Calculated properties

r2SCAN meta-GGA run on tetragonal BaCu2As2 (barium copper arsenide) in #129 finished: density of states within about 0.2 eV of the Fermi level = 0.388 states/eV per atom
r2SCAN meta-GGA run on tetragonal WRu2Ni intermetallic in #123, under uniaxial strain of +2% in the [001] direction finished: density of states within about 0.2 eV of the Fermi level = 0.543 states/eV per atom, mean Fermi velocity = 4.881 10⁵ m/s, energy relative to the unstrained cell = 3.950 meV/atom, uniaxial stress, positive in tension = 4.930 GPa
r2SCAN+SOC run on hcp Ag in #194, sheared by +2.25% between the [0001] and [11-20] axes finished: density of states within about 0.2 eV of the Fermi level = 0.267 states/eV per atom, mean Fermi velocity = 14.10 10⁵ m/s, energy relative to the unstrained cell = 0.459 meV/atom, shear stress = 0.511 GPa
DFT-LDA run on cubic PtSi2 (platinum silicide) in #225 finished: density of states within about 0.2 eV of the Fermi level = 0.295 states/eV per atom, mean Fermi velocity = 6.528 10⁵ m/s
HSE06 hybrid DFT run on cubic Co3Al intermetallic in #225 finished: density of states within about 0.2 eV of the Fermi level = 0.445 states/eV per atom, spin polarisation near the Fermi level = -46.12 %, largest spin moment on one atom = 2.228 μB
r2SCAN meta-GGA run on monoclinic Zr4CO3 in #10 finished: density of states within about 0.2 eV of the Fermi level = 0.324 states/eV per atom
optB88-vdW run on RuCoAl in Cmcm, -1.6% biaxial strain in the (001) plane finished: density of states within about 0.2 eV of the Fermi level = 1.037 states/eV per atom, spin polarisation near the Fermi level = -24.35 %, largest spin moment on one atom = 1.449 μB
HSE06 hybrid DFT run on rhombohedral Zr2BTe in #166 finished: density of states within about 0.2 eV of the Fermi level = 0.344 states/eV per atom, mean Fermi velocity = 6.191 10⁵ m/s
PBEsol+SOC run on cubic Sc2IrCo intermetallic in #225 finished: density of states within about 0.2 eV of the Fermi level = 0.354 states/eV per atom, largest spin moment on one atom = 0.509 μB, largest orbital moment on one atom, in size = 0.015 μB
r2SCAN+SOC run on cubic W6IrAl intermetallic in #200 finished: density of states within about 0.2 eV of the Fermi level = 0.702 states/eV per atom
WC run on orthorhombic WRuCoNi intermetallic in #47, +3% (001) biaxial strain finished: density of states within about 0.2 eV of the Fermi level = 0.827 states/eV per atom, mean Fermi velocity = 2.566 10⁵ m/s, spin polarisation near the Fermi level = -30.76 %, largest spin moment on one atom = 0.565 μB
optB88-vdW run on Rh2PdSn in I4/mmm finished: density of states within about 0.2 eV of the Fermi level = 1.310 states/eV per atom, mean Fermi velocity = 2.578 10⁵ m/s